Within DFT-PBEsol, scandium orthoaluminate (space group C2/m, no. 12) (remark: doubtful: it includes the strain energy of another functional's geometry) is found to have a formation energy of -3.4 eV per atom.